At the r2SCAN level, ordered CuInS1.5Se0.5 (C2) (+1% uniaxial deformation along [010]) shows a mean atomic volume of 22 Å3/atom.

At the HSE06 level, As5In6P (P3m1) (under biaxial strain of -1.2% in the (0001) plane) shows a calculated VBM–CBM gap of 0.5 eV.

According to PBEsol, rock salt HLi (under biaxial strain of -2% in the (111) plane) has a total (electronic + ionic) dielectric constant of 13. Experimentally, unstrained HLi (Fm-3m) has a static permittivity of 12.9 (298 K, 7Li isotope).

According to WC, AlO3Y (R-3c) (remark: doubtful: it includes the strain energy of another functional's geometry) has an E_form of -3.5 eV/atom. Measurements on AlO3Y (perovskite, Pnma) find a formation enthalpy of -1813.4 kJ/mol (298 K).

At the LDA level, O6PbSr2Zr (P4/mmm) shows an E_form of -2.8 eV/atom.

At the LDA level, ITl (F-43m) shows an E_form of -0.6 eV/atom. As measured, ITl (Cmcm) has a formation enthalpy of -31.1 kcal/mol (298 K).

At the PBEsol level, ordered AlAs0.25Sb0.75 (R3m) shows a lowest optical-branch frequency at the BZ center (negative for an imaginary mode) of 41.58 cm-1.

According to PET-OMat-S (machine-learned potential), Li2Se (Fm-3m) has an E_form of -1.3 eV/atom. In experiments on Li2Se (Fm-3m), the formation enthalpy is -96 kcal/mol (298 K).

At the GFN1-xTB (tight binding) level, SiSn (Fm-3m) (-0.75% biaxial strain in the (001) plane) shows a lowest optical-branch frequency at the BZ center (negative for an imaginary mode) of 305.2 cm-1.

At the MACE-MPA-0 (machine-learned potential) level, Ag2In (Cm) (+2.4% biaxial strain in the (001) plane) (remark: doubtful) shows a strain energy of -19.43 meV atom⁻¹ and a ⟨σ∥⟩ (tension positive) of -0.515 GPa.

According to RPBE, O6Pb2SnTi (P4/mmm) (remark: doubtful) has a hole effective mass (harmonic mean over directions) of 1.478 m₀.

According to PET-OMat-S (machine-learned potential), CrLi12MoN8 (P-4m2) has an E_form of -0.8 eV/atom.

According to RPBE, ClLiNiO6 (P312) has a mean atomic volume of 11 Å3/atom.

At the GW (G₀W₀@PBEsol) level, ordered Al0.5In0.5N (R-3m) shows a calculated Eg^dir of 3.262 eV. In experiments on Al0.5In0.5N (alloy, wurtzite, P63mc), the optical gap is 2.56 eV (film, sputtered on sapphire, degenerate n-type 10^20-10^21 cm-3, Burstein-Moss shifted).

At the PBE level, Co2RuSi (Fm-3m) (using the Co2FeSi cell parameters) shows a max. atomic spin moment ms of 1.353 μB.

At the GLLB-SC level, orthorhombic GeMgN2 (Pna2_1) (under uniaxial strain of +3% in the [010] direction, other dimensions fixed) shows a hole effective mass (harmonic mean over directions) of 0.663 m₀.